TiGeO4 (010) in Cmmm (16.3 Å thick film) was studied in PBE, where its E_vac − E_CBM equals 6.56 eV. NaMnSb (100) in P4/nmm (6.5 Å thick film) was studied in PBEsol (remark: not the ground state), where its γ_surf equals 0.54 J/m^2. Within rev-vdW-DF2, WMoTe4 in Pmma is found to have a lattice parameter along the a axis of 14.09 Å, a unit-cell parameter b of 3.536 Å, a cell parameter along the c axis of 6.125 Å, a ρ of 8.604 g/cc, an average nearest-neighbour interatomic distance of 2.733 Å and an average spacing between adjacent layers of 7.042 Å. A neutral vacancy on the N sublattice (V_{N}) in Ta2NbN3 in P-6 (36-atom simulation cell) was studied in PBE, where its average DOS within approximately ±0.4 eV of the Fermi level equals 0.197 states/eV per atom. The (010) face of Al2O3 (alumina) in Pnnm (14.6 Å thick film) was studied in r2SCAN, where its E_vac − E_CBM equals 4.05 eV. In experiments on Al2O3 (phase not stated), the electron affinity is 1 eV. Within LDA, YScInN3 in Imm2 is found to have a calculated minimum direct band gap of 1.408 eV. NiSnBr6 in R3 was studied in PBEsol, where its calculated Eg equals 1.04 eV. Neutral Al on the Ga site (Al_{Ga}) in Al2InGaO6 in R3 (40 atoms per supercell, pure elements as reference) was studied in LDA (remark: doubtful: it includes the strain energy of another functional's geometry), where its E_form equals -2.90 eV. Within PBE+D3(BJ), Rb2SbCl6 in Fm-3m (remark: doubtful) is found to have an average DOS within approximately ±0.4 eV of the Fermi level of 0.251 states/eV per atom. Within PBE, a two-dimensional crystal of Cr2Br5Cl (remark: doubtful: it includes the strain energy of another functional's geometry) is found to have a mixing energy relative to isostructural CrCl3 and CrBr3 sheets of 1.597 meV atom⁻¹. A neutral vacancy on the O sublattice (V_{O}) (site 3 of 4) in BaSrTi2O6 (BST50) in P4mm (30-atom simulation cell) was studied in PBEsol, where its average outward displacement of the defect's nearest neighbors equals 0.143 Å and its maximum host-atom displacement Δr_max equals 0.177 Å. HfTiSi2 (010) in P2_1/m (5.6 Å thick film) was studied in PBEsol, where its average DOS within approximately ±0.2 eV of the Fermi level equals 0.526 states/eV per atom. A neutral vacancy on the Cu sublattice (V_{Cu}) (next to 8 Al and 2 Cu) in RhCu3Al8 in C2 (36-atom simulation cell) was studied in PBE, where its average outward displacement of the defect's nearest neighbors equals -0.052 Å and its maximum host-atom displacement Δr_max equals 0.114 Å. A neutral vacancy on the K sublattice (V_{K}) in rock-salt potassium chloride in Fm-3m (32-atom simulation cell) was studied in PBEsol, where its largest atomic spin magnetic moment equals 0.113 μB. Within PBE, Ga5PAs2Sb2 in Imm2 is found to have a cell volume per atom of 25.5 Å³ per atom. Within optB88-vdW, a thin film exposing the (001) face of AlTaO4 (aluminum tantalate) (~10 Å thick, outermost O replaced by Se) is found to have an ionisation energy of 6.22 eV.